a mean-field microkinetic model on RPBE//rev-vdW-DF2 (worse than guessing on published processes) predicts that [CuCl]3 + O2 + NH3 thermal ALD of Cu on an Cu(111) substrate, reactants dosed in the order listed (doses: 10 Pa for 2 s then 100 Pa for 10 s then 100 Pa for 10 s, with 5 s purges) (remark: this model missed its lab check; growth may be false or begin too cold, as the functionals may put it too far downhill; saturation is unsure, as dense layers rebuild the surface; no growth of Cu) has a net per-cycle Cu growth at 300 °C of 0.00 atoms/nm² and a net per-cycle Cu growth at 400 °C of 0.0079 atoms/nm².